Relaxed structures from a DFT study of F on N's site next to Li on Ga's site in GaN (P63mc)

They can include metastable forms, forms that only their symmetry keeps from distorting, and reference structures, such as a clean host or a free molecule. Many lattices were held, and may come from another functional. Learned potentials proposed many of the starting structures, and made any amorphous part.

A supercell with the defect (1 F, 35 Ga, 1 Li and 35 N atoms), relaxed in r2SCAN:
72
Lattice="-7.9599 2.7574 5.1846 7.9599 -2.7574 5.1846 4.7759 8.2721 5.1846" pbc="T T T"
N 0.006 1.841 1.962
Ga -1.605 0.901 2.606
Ga 1.594 0.874 2.593
N 6.367 -1.849 4.539
N -1.574 0.924 4.549
N 4.786 0.913 4.549
N -3.179 3.665 4.543
N 0.005 3.68 4.55
N 1.599 0.929 4.574
N 3.187 3.669 4.555
Ga 4.749 -0.934 5.185
Ga -3.212 1.801 5.185
Ga -0.007 1.844 5.167
Ga 3.201 1.847 5.166
Ga 6.356 1.872 5.188
Ga -1.572 4.601 5.187
Ga 1.604 4.606 5.184
Ga 4.785 4.645 5.174
Ga 3.206 7.318 5.184
N 4.782 -0.918 7.128
N -3.178 1.836 7.142
N 6.371 1.838 7.14
N -4.778 4.597 7.147
N -1.593 4.592 7.139
N 1.592 4.592 7.14
N 4.773 4.594 7.136
N 7.959 4.593 7.134
N -0.007 7.346 7.129
N 3.173 7.351 7.141
N -0.004 1.842 7.151
N 3.196 1.839 7.15
N 6.366 7.365 7.19
Ga 1.596 0.899 7.527
Ga 7.927 6.448 7.746
Ga 4.801 6.456 7.746
Ga -1.605 0.904 7.768
Ga 4.791 0.905 7.772
Ga 7.969 0.936 7.789
Ga -3.172 3.657 7.785
Ga 0.004 3.688 7.774
Ga 3.191 3.694 7.767
Ga 6.369 3.691 7.769
Ga 9.548 3.692 7.78
Ga -1.593 6.443 7.779
Ga 1.586 6.44 7.782
Ga -4.771 6.453 7.799
Ga 0.01 9.178 7.819
F 1.591 1.045 9.695
N 0.002 3.679 9.731
N 3.175 3.671 9.726
N 6.357 3.673 9.726
N 9.534 3.678 9.73
N -1.593 6.438 9.727
N 1.591 6.415 9.731
N 4.759 6.429 9.725
N 7.965 6.42 9.725
N -3.24 9.176 9.707
N 0.059 9.169 9.706
Ga 6.363 7.326 10.328
Ga -0.179 1.929 10.444
Ga 3.359 1.929 10.443
Ga 1.593 4.607 10.385
Ga 4.784 4.617 10.369
Ga 7.956 4.591 10.369
Ga 3.176 7.349 10.364
Ga -0.001 7.391 10.358
Li -1.59 9.984 10.399
N 1.596 4.597 12.33
N 4.774 4.589 12.311
N 6.368 7.331 12.313
N 3.18 7.354 12.311
Ga 4.763 6.429 13.004

A supercell with the defect (1 F, 35 Ga, 1 Li and 35 N atoms), relaxed in HSE06:
72
Lattice="-7.9599 2.7574 5.1846 7.9599 -2.7574 5.1846 4.7759 8.2721 5.1846" pbc="T T T"
N 0.004 1.842 1.961
Ga -1.607 0.901 2.605
Ga 1.594 0.875 2.592
N 6.368 -1.847 4.54
N -1.574 0.924 4.549
N 4.786 0.913 4.549
N -3.179 3.668 4.544
N 0.005 3.681 4.549
N 1.599 0.93 4.577
N 3.185 3.668 4.554
Ga 4.748 -0.933 5.185
Ga -3.212 1.802 5.184
Ga -0.009 1.845 5.162
Ga 3.202 1.848 5.162
Ga 6.355 1.874 5.187
Ga -1.571 4.602 5.187
Ga 1.604 4.606 5.183
Ga 4.783 4.643 5.173
Ga 3.206 7.318 5.183
N 4.782 -0.917 7.129
N -3.177 1.837 7.142
N -0.004 1.842 7.149
N 3.196 1.839 7.148
N 6.37 1.838 7.14
N -4.776 4.597 7.147
N -1.592 4.591 7.139
N 1.592 4.591 7.141
N 4.772 4.593 7.137
N 7.959 4.592 7.134
N -0.007 7.345 7.13
N 3.172 7.352 7.141
N 6.366 7.363 7.207
Ga 1.595 0.9 7.508
Ga 7.929 6.446 7.747
Ga 4.799 6.454 7.748
Ga -1.605 0.904 7.767
Ga 4.79 0.906 7.772
Ga 7.968 0.937 7.788
Ga -3.171 3.657 7.785
Ga 0.004 3.687 7.773
Ga 3.191 3.693 7.767
Ga 6.369 3.691 7.769
Ga 9.548 3.691 7.78
Ga -1.593 6.442 7.779
Ga 1.587 6.44 7.781
Ga -4.771 6.454 7.798
Ga 0.009 9.179 7.818
F 1.593 1.061 9.696
N 0.001 3.68 9.733
N 3.177 3.672 9.727
N 6.357 3.673 9.727
N 9.533 3.677 9.731
N -1.593 6.438 9.727
N 1.594 6.413 9.731
N 4.759 6.429 9.727
N 7.966 6.42 9.728
N -3.248 9.169 9.704
N 0.067 9.162 9.704
Ga 6.363 7.325 10.324
Ga -0.185 1.935 10.446
Ga 3.366 1.935 10.446
Ga 1.594 4.606 10.384
Ga 4.786 4.619 10.369
Ga 7.957 4.591 10.37
Ga 3.176 7.349 10.364
Ga 0.001 7.388 10.356
Li -1.591 9.966 10.409
N 1.596 4.596 12.33
N 4.774 4.588 12.312
N 6.368 7.334 12.312
N 3.179 7.355 12.312
Ga 4.762 6.43 13.002

A supercell with the defect (1 F, 35 Ga, 1 Li and 35 N atoms), relaxed in PBEsol:
72
Lattice="-7.9599 2.7574 5.1846 7.9599 -2.7574 5.1846 4.7759 8.2721 5.1846" pbc="T T T"
N 0.005 1.841 1.962
Ga -1.606 0.901 2.606
Ga 1.594 0.874 2.591
N 6.366 -1.85 4.538
N -1.574 0.923 4.549
N 4.786 0.913 4.549
N -3.178 3.664 4.543
N 0.005 3.681 4.549
N 1.599 0.929 4.573
N 3.186 3.669 4.555
Ga 4.749 -0.933 5.186
Ga -3.211 1.8 5.184
Ga -0.007 1.843 5.165
Ga 3.201 1.847 5.164
Ga 6.355 1.873 5.188
Ga -1.572 4.602 5.188
Ga 1.604 4.605 5.184
Ga 4.784 4.645 5.175
Ga 3.205 7.316 5.184
N 4.782 -0.918 7.128
N -3.178 1.836 7.141
N -0.006 1.843 7.149
N 3.198 1.84 7.149
N 6.371 1.839 7.14
N -4.777 4.597 7.148
N -1.592 4.592 7.139
N 1.592 4.592 7.14
N 4.773 4.594 7.136
N 7.959 4.593 7.134
N -0.007 7.345 7.13
N 3.173 7.351 7.14
N 6.366 7.364 7.193
Ga 1.596 0.9 7.519
Ga 7.928 6.448 7.747
Ga 4.801 6.456 7.748
Ga -1.605 0.904 7.767
Ga 4.791 0.906 7.772
Ga 7.968 0.937 7.789
Ga -3.171 3.657 7.786
Ga 0.005 3.688 7.774
Ga 3.192 3.694 7.767
Ga 6.369 3.691 7.77
Ga 9.548 3.692 7.781
Ga -1.593 6.442 7.78
Ga 1.587 6.44 7.782
Ga -4.77 6.454 7.799
Ga 0.011 9.178 7.82
F 1.592 1.047 9.694
N 0.002 3.682 9.731
N 3.176 3.673 9.725
N 6.356 3.674 9.725
N 9.532 3.678 9.73
N -1.593 6.439 9.727
N 1.593 6.414 9.731
N 4.759 6.429 9.726
N 7.966 6.42 9.726
N -3.242 9.174 9.706
N 0.062 9.165 9.706
Ga 6.363 7.326 10.327
Ga -0.185 1.933 10.445
Ga 3.366 1.934 10.445
Ga 1.594 4.606 10.385
Ga 4.785 4.618 10.37
Ga 7.955 4.591 10.371
Ga 3.176 7.348 10.364
Ga 0 7.389 10.358
Li -1.59 9.985 10.4
N 1.596 4.596 12.33
N 4.774 4.589 12.312
N 6.368 7.33 12.314
N 3.179 7.355 12.311
Ga 4.761 6.429 13.004

A supercell with the defect (1 F, 35 Ga, 1 Li and 35 N atoms), relaxed in RPBE:
72
Lattice="-7.9599 2.7574 5.1846 7.9599 -2.7574 5.1846 4.7759 8.2721 5.1846" pbc="T T T"
N 0.007 1.839 1.965
Ga -1.606 0.9 2.607
Ga 1.594 0.87 2.592
N 6.365 -1.853 4.538
N -3.177 3.662 4.542
N -1.577 0.924 4.55
N 1.6 0.929 4.574
N 4.787 0.912 4.551
N 0.006 3.68 4.552
N 3.191 3.672 4.558
Ga 4.747 -0.936 5.184
Ga -3.217 1.8 5.185
Ga -0.008 1.843 5.168
Ga 3.203 1.848 5.168
Ga 6.358 1.872 5.188
Ga -1.572 4.6 5.188
Ga 1.606 4.606 5.184
Ga 4.79 4.653 5.174
Ga 3.21 7.316 5.184
N 4.781 -0.919 7.128
N -3.178 1.836 7.142
N 6.372 1.838 7.14
N -1.593 4.592 7.14
N 1.591 4.593 7.14
N 4.774 4.594 7.136
N 7.959 4.594 7.132
N -0.007 7.348 7.129
N 3.173 7.351 7.14
N -0.005 1.841 7.155
N 3.197 1.84 7.154
N -4.779 4.597 7.15
N 6.366 7.368 7.164
Ga 1.596 0.895 7.525
Ga 4.805 6.458 7.74
Ga 7.922 6.451 7.739
Ga -1.606 0.902 7.767
Ga 4.792 0.904 7.772
Ga 7.969 0.935 7.79
Ga -3.172 3.657 7.787
Ga 0.005 3.688 7.774
Ga 3.191 3.695 7.767
Ga 6.37 3.691 7.769
Ga 9.548 3.693 7.78
Ga -1.593 6.443 7.779
Ga 1.586 6.441 7.782
Ga -4.77 6.454 7.801
Ga 0.008 9.179 7.824
F 1.592 0.993 9.709
N 0.006 3.676 9.731
N 3.171 3.669 9.725
N 6.356 3.672 9.726
N 9.536 3.679 9.73
N -1.592 6.439 9.726
N 1.588 6.418 9.732
N 4.758 6.429 9.719
N 7.963 6.42 9.719
N -3.218 9.191 9.714
N 0.037 9.183 9.715
Ga 6.362 7.324 10.327
Ga -0.183 1.926 10.446
Ga 3.363 1.928 10.446
Ga 1.592 4.608 10.387
Ga 4.783 4.617 10.368
Ga 7.956 4.592 10.369
Ga 3.176 7.348 10.363
Ga -0.004 7.399 10.356
Li -1.591 10.017 10.39
N 1.596 4.597 12.332
N 4.774 4.59 12.311
N 6.368 7.327 12.312
N 3.182 7.352 12.31
Ga 4.764 6.43 13.008
